Compound & Symmetry & System & Functional & Remark & Result & experiment \\
\hline
Ta & Im-3m & - & GGA-PBEsol & - & electronic density of states near the Fermi level (within about 0.2 eV) 1.306 states/eV per atom; mean magnitude of the group velocity on the Fermi surface 6.127 10⁵ m/s; modulus of rigidity (Hill average) 70.37 GPa; polycrystalline Young's modulus (Hill) 189.8 GPa; elastic constant C$_{11}$ 291.1 GPa; elastic constant C$_{12}$ 168.5 GPa & shear modulus 69 GPa (annealed), Young's modulus 185 GPa (bcc, 293 K), C11 260.2 GPa (bcc, 298 K), C12 161 GPa (bcc, single crystal, 298 K) \\
cubic rhenium trioxide & - & under 5 GPa pressure & rev-vdW-DF2 & doubtful & electronic density of states near the Fermi level (within about 0.2 eV) 0.225 states/eV per atom & - \\
AgPdSn2 & P-3m1 & on the lattice of AgCuSn2 & GGA-PBE & - & electronic density of states near the Fermi level (within about 0.2 eV) 0.413 states/eV per atom; mean magnitude of the group velocity on the Fermi surface 8.981 10⁵ m/s & - \\
AlB2-type scandium diboride & - & - & GGA-PBEsol & - & electronic density of states near the Fermi level (within about 0.2 eV) 0.307 states/eV per atom; mean magnitude of the group velocity on the Fermi surface 6.066 10⁵ m/s; Drude ħω_p (rms average over x, y and z) 5.681 eV; basal-plane Drude plasma energy ħω_p 5.816 eV; unscreened plasma frequency along c 5.402 eV; orientation-averaged ρλ product 9.595 10⁻¹⁶ Ω m² & - \\
TaNb2N3 & P-62m & - & r²SCAN & doubtful & electronic density of states near the Fermi level (within about 0.2 eV) 0.051 states/eV per atom & - \\
copper (Cu) & #225 & - & vdW-DF-cx & - & electronic density of states near the Fermi level (within about 0.2 eV) 0.287 states/eV per atom; mean magnitude of the group velocity on the Fermi surface 11.34 10⁵ m/s; Drude ħω_p (rms average over x, y and z) 9.259 eV; orientation-averaged ρλ product 6.546 10⁻¹⁶ Ω m² & plasma energy 9.3 eV (bulk) \\
TiTaCN & #156 & in the unit cell of ZrTaCN & WC & - & electronic density of states near the Fermi level (within about 0.2 eV) 0.303 states/eV per atom; mean magnitude of the group velocity on the Fermi surface 3.815 10⁵ m/s & - \\
rock-salt YS & Fm-3m & +1.6% biaxial strain in the (001) plane, other dimensions held & r²SCAN & - & electronic density of states near the Fermi level (within about 0.2 eV) 0.454 states/eV per atom; mean magnitude of the group velocity on the Fermi surface 8.730 10⁵ m/s; Drude ħω_p (rms average over x, y and z) 6.703 eV; basal-plane Drude plasma energy ħω_p 6.644 eV; unscreened plasma frequency along c 6.821 eV; orientation-averaged ρλ product 10.20 10⁻¹⁶ Ω m² & - \\
SrCuP & #194 & - & GGA-PBEsol & - & electronic density of states near the Fermi level (within about 0.2 eV) 0.124 states/eV per atom; modulus of rigidity (Hill average) 49.74 GPa; polycrystalline Young's modulus (Hill) 121.7 GPa; elastic constant C$_{11}$ 164.0 GPa; elastic constant C$_{12}$ 36.56 GPa; elastic constant C$_{13}$ 43.12 GPa & - \\
CrB-type calcium monosilicide & - & - & GGA-PBEsol & - & electronic density of states near the Fermi level (within about 0.2 eV) 0.464 states/eV per atom; Drude ħω_p (rms average over x, y and z) 3.034 eV; orientation-averaged ρλ product 24.00 10⁻¹⁶ Ω m² & - \\
TaW$_2$MoC$_4$ & #25 & - & GGA-PBE & - & electronic density of states near the Fermi level (within about 0.2 eV) 0.368 states/eV per atom & - \\
CsCl-type IrAl & - & -1% (001) biaxial strain & GGA-PBEsol & - & electronic density of states near the Fermi level (within about 0.2 eV) 0.279 states/eV per atom; Drude ħω_p (rms average over x, y and z) 4.363 eV; basal-plane Drude plasma energy ħω_p 4.183 eV; unscreened plasma frequency along c 4.703 eV; orientation-averaged ρλ product 20.37 10⁻¹⁶ Ω m²; basal-plane ρλ 26.02 10⁻¹⁶ Ω m² & - \\
Ti2CAl MAX phase & P63/mmc & - & GGA-PBEsol & - & electronic density of states near the Fermi level (within about 0.2 eV) 0.333 states/eV per atom & - \\
hexagonal close-packed rhenium & - & -1.5% (10$\bar{1}$0) biaxial strain & LDA+SOC & - & electronic density of states near the Fermi level (within about 0.2 eV) 0.766 states/eV per atom & - \\
VNbC & I-4m2 & on the lattice of VMoC & r²SCAN & - & electronic density of states near the Fermi level (within about 0.2 eV) 0.778 states/eV per atom; Drude ħω_p (rms average over x, y and z) 3.527 eV; basal-plane Drude plasma energy ħω_p 3.952 eV; unscreened plasma frequency along c 2.466 eV; orientation-averaged ρλ product 11.38 10⁻¹⁶ Ω m²; basal-plane ρλ 9.061 10⁻¹⁶ Ω m² & - \\
CaAl$_2$Ge$_2$ & #164 & - & AM05 & - & electronic density of states near the Fermi level (within about 0.2 eV) 0.117 states/eV per atom & - \\
HfZrNb$_2$N$_4$ & #187 & in the unit cell of HfTaNb$_2$N$_4$ & GGA-PBEsol & - & electronic density of states near the Fermi level (within about 0.2 eV) 0.332 states/eV per atom & - \\
L21 ScPd$_2$Al & - & - & AM05 & - & electronic density of states near the Fermi level (within about 0.2 eV) 0.477 states/eV per atom; mean magnitude of the group velocity on the Fermi surface 6.320 10⁵ m/s & - \\
TiNbGe & #156 & - & vdW-DF-cx & - & electronic density of states near the Fermi level (within about 0.2 eV) 0.764 states/eV per atom; mean magnitude of the group velocity on the Fermi surface 2.917 10⁵ m/s & - \\
LaAgSb2 & P4/nmm & - & r²SCAN & doubtful & electronic density of states near the Fermi level (within about 0.2 eV) 0.235 states/eV per atom & - \\
InZnSb & P4/nmm & - & PBEsol+D3(BJ) & - & electronic density of states near the Fermi level (within about 0.2 eV) 0.358 states/eV per atom & - \\
beryllium (Be) & #194 & under uniaxial strain of -2.4% in the [0001] direction & optB88-vdW & - & electronic density of states near the Fermi level (within about 0.2 eV) 0.065 states/eV per atom; Drude ħω_p (rms average over x, y and z) 5.968 eV; basal-plane Drude plasma energy ħω_p 6.354 eV; unscreened plasma frequency along c 5.109 eV; orientation-averaged ρλ product 17.55 10⁻¹⁶ Ω m²; basal-plane ρλ 15.94 10⁻¹⁶ Ω m² & - \\
Ti$_2$InC MAX phase & - & - & PW91 & - & electronic density of states near the Fermi level (within about 0.2 eV) 0.321 states/eV per atom & - \\
Zr2HfCN2 & I4/mmm & on the lattice of Ti2HfCN2 & GGA-PBE & - & electronic density of states near the Fermi level (within about 0.2 eV) 0.228 states/eV per atom & - \\